Q: What does r2SCAN meta-GGA give for PdIn2 in Fm-3m?
A: The magnetization M is 0.00 Bohr magnetons per atom.

Q: What does Quantum ESPRESSO (PBE, equivalent core) give for the H–Si–Si–F surface dimer?
A: The right-atom Si 2p core level shift is 1.08 eV.

Q: What does r2SCAN meta-GGA give for cubic lead magnesium tungstate?
A: The heat of formation is -2.08 eV/atom.

Task: estimate the r2SCAN meta-GGA result for the (0 0 1) surface plane of IrRuCaSi₂ in I4̄m2, no. 119.
Answer: surface formation energy 1.18 J m-2